Simulation summary

compound & system & functional & remark & result \\
\hline
surface reaction CH$_3$CH_ads → CH$_2$CH_ads + H_ads on single-crystal Rh(100) & - & harmonic transition-state theory on optB88-vdW//rev-vdW-DF2 & the same calculation in rev-vdW-DF2 missed its lab check on barriers & log10 of the forward rate constant in s⁻¹ (200 °C) 8.0; log10 of the forward rate constant in s⁻¹ (300 °C) 8.8; log10 of the forward rate constant in s⁻¹ (400 °C) 9.4; log10 of the backward rate constant in s⁻¹ (300 °C, per site at unit coverages) 6.0 \\
reaction Al(CH3CH(CH2)CH3)(EtCp)* → Al(EtCp)* + CH3CH(CH2)CH3* on Al-terminated NiAl(100) & - & harmonic transition-state theory on r2SCAN+rVV10//rev-vdW-DF2 & the same calculation in rev-vdW-DF2 missed its lab check on barriers; an adsorbate's ring lies on the surface, and has nearly left its metal & log10 of the forward rate constant in s⁻¹ (200 °C) 7.3; log10 of the forward rate constant in s⁻¹ (300 °C) 8.2; log10 of the forward rate constant in s⁻¹ (400 °C) 8.8; log10 of the backward rate constant in s⁻¹ (300 °C, per site at unit coverages) 4.9 \\
the reaction Ir(C2H4)2(acac)* → Ir(C2H4)(acac)* + C2H4* on Ir(111) precovered with 5.6 NH per nm² & 1.61 nm² cell, acac: acetylacetonate & harmonic transition-state theory on r2SCAN+rVV10//rev-vdW-DF2 & the same calculation in rev-vdW-DF2 missed its lab check on clean surfaces' barriers; the layer has a lower arrangement that the search missed; the layer rearranges into a higher form than its reference, and a lower one may exist; the search may have missed a lower arrangement of the layer; may be too fast, as any rise to the separated fragments isn't counted & log10 of the forward rate constant in s⁻¹ (200 °C) 2.8; log10 of the forward rate constant in s⁻¹ (300 °C) 4.9; log10 of the forward rate constant in s⁻¹ (400 °C) 6.4 \\
reaction Ru(PF3)* → Ru* + PF3* on Ru(0001) precovered with 5.9 CO per nm² & supercell area of 1.02 nm² & harmonic transition-state theory on RPBE//rev-vdW-DF2 & a bond is so stretched that an adsorbate may be little more than its pieces; a ligand is bound by another atom than usual & log10 of the forward rate constant in s⁻¹ (200 °C) 10.1; log10 of the forward rate constant in s⁻¹ (300 °C) 10.5; log10 of the forward rate constant in s⁻¹ (400 °C) 10.7 \\